Crystal	Symmetry	Theory	D_calc [g/cc]	Formation energy with respect to competing phases [meV atom⁻¹]	Cohesive energy per atom [eV/atom]	N(EF) [per eV per atom]
Pt2GeSi	Pmn21	r2SCAN	12.94	17	5.55	0.22
Nb3Cr2In	Pm	r2SCAN	8.01	167	4.67	0.56